Relaxed structures from a DFT study of the aqueous cleavage of the Si-O bond of Si(CH3)2-O in the ring Si(CH3)2O(SiH2O) (a cluster model of a low-k organosilicate) by HF2⁻; 3 further explicit waters

They can include metastable forms and fragments. Learned potentials proposed many of the starting structures.

The reactants' complex (2 C, 2 F, 15 H, 5 O and 2 Si atoms, charge -1, singlet), relaxed in B3LYP-D4 in a continuum of water:
26
pbc="F F F"
C 0.28 2.056 1.608
Si 0.584 1.642 -0.157
C -0.74 2.14 -1.33
O 2.15 2.06 -0.688
Si 2.594 0.456 -0.891
O 1.055 -0.002 -0.369
F -2.2 -1.046 1.944
F -2.954 -0.981 -0.211
O 0.395 -1.729 1.8
O -0.836 -1.637 -1.739
O -0.031 -3.795 -0.09
H -0.655 1.582 1.95
H 0.172 3.147 1.728
H 1.107 1.708 2.246
H -0.88 3.234 -1.302
H -0.491 1.84 -2.36
H -1.694 1.668 -1.044
H 3.666 0.018 0.02
H 2.861 0.086 -2.292
H -2.586 -1.009 0.867
H 0.713 -1.14 1.087
H -0.55 -1.472 1.912
H -1.643 -1.389 -1.231
H -0.136 -1.076 -1.35
H -0.343 -3.162 -0.774
H 0.161 -3.198 0.667

The products' complex (2 C, 2 F, 15 H, 5 O and 2 Si atoms, charge -1, singlet), relaxed in B3LYP-D4 in a continuum of water:
26
pbc="F F F"
C 1.359 -1.994 0.516
Si 0.223 -1.35 -0.785
C -0.087 -2.475 -2.211
O -1.196 -0.837 -0.162
Si -2.136 -0.124 0.98
O -1.381 1.115 1.731
F 0.93 0.006 -1.405
F -0.624 3.07 0.39
O 1.864 2.223 0.366
O 1.225 1.02 2.849
O -0.982 2.228 -2.078
H 0.927 -2.897 0.978
H 1.519 -1.244 1.306
H 2.335 -2.263 0.081
H -0.731 -1.989 -2.962
H -0.589 -3.393 -1.867
H 0.861 -2.761 -2.694
H -2.456 -1.123 2.023
H -3.358 0.338 0.284
H -1.105 1.938 1.187
H 0.944 2.601 0.357
H 1.816 1.487 -0.265
H 1.606 1.417 2.034
H 0.277 0.946 2.615
H -0.874 2.578 -1.155
H -0.364 1.482 -2.113

An intermediate (2 C, 2 F, 15 H, 5 O and 2 Si atoms, charge -1, singlet), relaxed in B3LYP-D4 in a continuum of water:
26
pbc="F F F"
C 1.199 -0.284 -2.406
Si 0.395 0.716 -1.048
C -0.889 2.013 -1.449
O 1.844 1.998 -0.977
Si 2.151 1.641 0.576
O 0.919 0.509 0.605
F 0.039 -2.709 2.826
F -0.841 -0.544 -0.728
O -0.041 -3.076 0.039
O -2.81 -0.263 1.097
O -0.541 -0.41 2.606
H 1.999 -0.911 -1.976
H 1.668 0.376 -3.152
H 0.486 -0.95 -2.915
H -1.805 1.578 -1.876
H -0.486 2.759 -2.151
H -1.168 2.549 -0.526
H 3.473 1.025 0.853
H 1.919 2.731 1.556
H 0.04 -0.052 1.871
H 0.011 -3.024 1.013
H -0.313 -2.177 -0.235
H -2.204 -0.383 0.332
H -3.371 -1.054 1.103
H -0.222 -1.688 2.748
H -1.451 -0.372 2.216

An intermediate (2 C, 2 F, 15 H, 5 O and 2 Si atoms, charge -1, singlet), relaxed in B3LYP-D4 in a continuum of water:
26
pbc="F F F"
C -0.438 0.064 -2.774
Si -0.707 -0.556 -1.036
C -2.226 -1.516 -0.54
O 0.599 -0.286 0.203
Si 1.47 -1.714 -0.11
O 0.367 -2.068 -1.247
F 1.035 1.395 1.802
F -1.358 0.983 -0.468
O 3.117 -0.265 2.308
O 0.343 3.201 -0.179
O -1.69 1.381 2.284
H -0.452 -0.769 -3.493
H -1.189 0.811 -3.071
H 0.556 0.539 -2.841
H -2.327 -2.43 -1.146
H -2.131 -1.83 0.513
H -3.146 -0.918 -0.631
H 2.832 -1.431 -0.604
H 1.494 -2.611 1.062
H 0.771 0.531 0.946
H 2.402 0.406 2.255
H 2.813 -0.893 2.98
H -0.332 2.561 -0.474
H 0.733 2.739 0.59
H -0.716 1.445 2.345
H -1.819 1.23 1.329
